DFT results

[SevenNet-0 (machine-learned potential)] BiPtLu (P4₂/mmc, #131): E_form = -0.83 eV per atom
[PBEsol] AgMo (Cmmm, #65) (remark: doubtful: it includes the strain energy of another functional's geometry): E_form = 0.50 eV per atom